Simulation summary

At the RPBE level, SnGeSiTe6 in Cc shows a calculated band gap of 0.40 eV.
According to r²SCAN, Mg2Cd2SeTe3 in Fmm2 has a calculated band gap of 1.90 eV.